Simulation summary

ZrO₂ (polar orthorhombic, No. 29) doped with Gd on 12.5% of cation sites and F on 6.25% of anion sites (σ = 0, single SQS configuration, Zr₂₈Gd₄O₆₀F₄) was studied in r2SCAN+rVV10 (remark: not checked against measurements), where its average ion-clamped dielectric constant ε_∞ equals 4.82. the gas-phase reaction Sb(CF3)Cl2 → SbCl2 + CF3 was studied in ωB97M-V//PBE0-D3(BJ), where its bond-breaking enthalpy at 298 K equals 221.9 kJ mol⁻¹, its reaction Gibbs free energy at 298 K and 1 bar equals 170 kJ mol⁻¹, its reaction Gibbs free energy at 500 K and 1 bar equals 133 kJ mol⁻¹ and its reaction Gibbs free energy at 700 K and 1 bar equals 97 kJ mol⁻¹. The reaction OH(surface) + HF(g) → F(surface) + H2O(g) on Si(100)-(2×1) with one OH and one H on each dimer, all OH on the same side of the dimer row, after replacing 3.4 OH per nm² by F (surface unit cell of 1.18 nm²) was studied in RPBE//r2SCAN+rVV10 (remark: r2SCAN+rVV10 missed its lab check on metals), where its avg. reaction energy, zero to current coverage equals -0.40 eV and its average reaction energy from 2.5 per nm² to this coverage equals -0.42 eV. Substitutional Sc solute on the In site at the (0001) growth fault (I1) in indium nitride (space group P6₃mc) (q = 0) was studied in HSE06 on r2SCAN geometries (remark: not checked against measurements), where its ΔE_seg (site adjacent to the fault plane, nearest position, negative = segregation favored) equals 0.018 eV and its ΔE_seg (most favorable site near the fault, negative = segregation favored) equals 0.001 eV. EtCpH/Mo(110) (EtCpH: 1-ethylcyclopentadiene) was studied in rev-vdW-DF2 (remark: this method missed its lab check), where its ΔE_ads (negative for stable adsorption) equals -2.60 eV and its E_f (vs. CH₄(g), H₂(g)) equals 4.50 eV. Within r2SCAN + transition-state theory, V_O in a-In-Ga-Zn-O (In:Ga:Zn = 5:1:3) (realization no. 3 of the 168-atom cell) (remark: a learned potential made the glass; not checked against measurements) is found to have a base-10 logarithm of the defect diffusivity in cm²/s at 100 °C in the +2 charge state of -21.7, a base-10 logarithm of the defect diffusivity in cm²/s at 200 °C in the +2 charge state of -17.2, a base-10 logarithm of the defect diffusivity in cm²/s at 300 °C in the +2 charge state of -14.3 and a base-10 logarithm of the defect diffusivity in cm²/s at 400 °C in the +2 charge state of -12.2. a two-atom system of uncharged N and Ba in free space (lowest-energy electronic state found) was studied in scalar-relativistic r2SCAN, where its HOMO energy at 1.1 Å equals -2.45 eV, its HOMO energy at 1.2 Å equals -2.74 eV, its HOMO energy at 1.3 Å equals -3.06 eV, its HOMO energy at 1.4 Å equals -3.30 eV, its HOMO energy at 1.5 Å equals -3.48 eV and its HOMO energy at 1.6 Å equals -3.64 eV. Within r2SCAN+rVV10, an initially bare amorphous HfO₂ slab with 5.0 O/nm² removed and 2 Br added in place of each (surface unit cell of 1.20 nm²) (remark: a rebuilt layer, which a real surface needn't reach; one patch of a glass that a learned potential made) is found to have a ΔV_vac relative to the unmodified surface, referenced to the bulk-like potential in the slab interior of 1.12 eV.